- Al7P2As3Sb2 (space group Cm): LDA (remark: doubtful: it includes the strain energy of another functional's geometry) formation energy per atom -0.40 eV/atom
- PdAg2CuSn2 (space group Immm): r²SCAN (remark: doubtful: it includes the strain energy of another functional's geometry) formation energy per atom -0.05 eV/atom
- MnNi₆Zn (space group #123): GGA-PBEsol formation energy per atom -0.11 eV/atom
- CdCuZn₂Se₄ (space group #121): LDA formation energy per atom -0.35 eV/atom
- YLuO3 (space group R-3c): SCAN formation energy per atom -3.75 eV/atom
- Sn₄S₄Se₃Te (space group #156): mBEEF (remark: doubtful: it includes the strain energy of another functional's geometry) formation energy per atom -0.30 eV/atom
- HfPo (space group #194): WC formation energy per atom 0.04 eV/atom
- Na₂InScSe₄ (space group #82): PET-OMAD-S+D3(BJ) (machine-learned potential) (remark: doubtful: it relaxed to a cell whose proportions differ from the given one's by over 8%) formation energy per atom -1.01 eV/atom
- Nb₂Mn₂FeAl (space group #63): HSE (remark: doubtful: it includes the strain energy of another functional's geometry) formation energy per atom 0.24 eV/atom
- Mg₂Sc₂Cu (space group #139): GGA-PBEsol formation energy per atom -0.12 eV/atom
- Hf₂Ti₂C₃ (space group #12): MACE-MPA-0 (machine-learned potential) formation energy per atom -0.91 eV/atom
- chromium diarsenide (space group #194): MS2 formation energy per atom 0.05 eV/atom
- In₄TeSeS₂ (space group #1): rev-vdW-DF2 formation energy per atom -0.48 eV/atom
- W2In2C (space group P63/mmc): PET-OMat-S (machine-learned potential) formation energy per atom 0.14 eV/atom
- ScZr₅ (space group #8): r²SCAN formation energy per atom -0.02 eV/atom
- C₆H₁₂N₂O₄Sn (space group #15): r2SCAN+rVV10 formation energy per atom -0.51 eV/atom
- ZnPbSi₄N₂ (space group #187): rVV10 formation energy per atom 0.22 eV/atom
- In4CdS3 (space group P2/c): vdW-DF-cx (remark: doubtful: it includes the strain energy of another functional's geometry) formation energy per atom -0.42 eV/atom
- Sr₆CTeCl₆ (space group #123): GGA-PBEsol formation energy per atom -1.75 eV/atom
- SnPt₂Se₆ (space group #12): rev-vdW-DF2 formation energy per atom -0.38 eV/atom
- Sr3CaHg4O8 (space group Pm): GGA-PBEsol formation energy per atom -1.63 eV/atom
- LuScTe2 (space group P-3m1): HSE (remark: doubtful: it includes the strain energy of another functional's geometry) formation energy per atom -1.29 eV/atom
- AlYZn₂ (space group #225): LDA formation energy per atom -0.37 eV/atom
- Ni3InSn3 (space group Cm): optPBE-vdW (remark: doubtful: it includes the strain energy of another functional's geometry) formation energy per atom -0.14 eV/atom